When the (11-20) face of Cd₃S₂Te (space group P3m1) (thickness t = 8.5 Å) is calculated with HISS+SOC, the computed direct gap E_g,dir is 2.398 eV.